We ran DFT (r2SCAN) on ordered Hg0.5Cd0.5Se0.5Te0.5 (Pmm2) and found that its unit-cell edge length a is 4.515 Å, its b lattice parameter is 4.518 Å and its lattice parameter c is 6.330 Å.

We ran DFT (PBE) on Zn3Be2S2Te3 (Cm) and found that its volume per atom is 23.2 Å^3/atom.

When Zn incorporated on the Ni sublattice (Zn(Ni)) in NiPtSi2 (Pmn21) (on 1 of 8 sublattice sites) is calculated with vdW-DF2 (remark: doubtful: it includes the strain energy of another functional's geometry), the substitution energy is 1.46 eV.

When a neutral vacancy on the Sb sublattice (V(Sb)) in GaIn2As2Sb (P3m1) (periodic cell with 24 atoms) is calculated with DFT (PBE), the average DOS within approximately ±0.4 eV of the Fermi level is 0.185 states/eV per atom.